{"compound": "alpha-PbO", "space_group": "P4/nmm", "method": "r²SCAN+rVV10", "computed bandgap [eV]": 1.53, "experiment": "band gap = 1.9 eV (tetragonal, indirect)"}
{"compound": "HgSbTe₂", "space_group": "P6̄m2", "system": "(112̄0) slab, thickness t = 10.3 Å", "method": "DFT (PBEsol)", "computed bandgap [eV]": 0.00}
{"compound": "TiMo₃C₂N₂", "space_group": "P3m1", "method": "HSEsol", "computed bandgap [eV]": 0.00}
{"compound": "orthorhombic PbF₂", "system": "(010) slab, thickness t = 3.9 Å", "method": "HSE06@PBE", "computed bandgap [eV]": 5.89, "experiment": "bulk PbF2 (CaF2 type, Fm-3m): band gap = 5.0 eV (approximate)"}
{"compound": "CaBe2Ge2", "space_group": "P4/nmm", "system": "(100) surface, 4.0 Å film", "method": "DFT-LDA", "computed bandgap [eV]": 0.00}
{"compound": "rock-salt TlBr", "space_group": "Fm-3m", "system": "(110) surface, 4.6 Å film", "method": "HSE06@PBE", "computed bandgap [eV]": 4.21, "experiment": "bulk TlBr (CsCl structure, Pm-3m): band gap = 2.66 eV (4.2 K, indirect, X6+ to R6-)"}
{"compound": "HfSSe", "space_group": "P3m1", "system": "sheet, 2 layers", "method": "DFT (PBE)", "computed bandgap [eV]": 0.70}
{"compound": "Al₅PAs₃Sb", "space_group": "Cm", "system": "(010) slab, thickness t = 8.1 Å", "method": "HSE06@PBE", "computed bandgap [eV]": 1.82}